DFT results

When Na2CdHfSe2Te2 in Fmm2 is calculated with HSE06 hybrid DFT, the calculated density is 4.487 g cm⁻³, the mean nearest-neighbour distance is 2.689 Å, the unit-cell edge length a is 8.666 Å, the length of lattice vector b is 9.067 Å, the unit-cell edge length c is 14.13 Å and the mean bond length between the Na site and its 4 nearest neighbours is 2.983 Å.
We ran r2SCAN meta-GGA on trigonal Ti₂Zr₃NbN₆ in P3̄m1, no. 164 and found that its calculated density is 6.883 g cm⁻³, its mean nearest-neighbour distance is 2.206 Å, its unit-cell edge length a is 3.149 Å, its unit-cell edge length c is 15.35 Å and its mean bond length between the Nb site and its 6 nearest neighbours is 2.228 Å.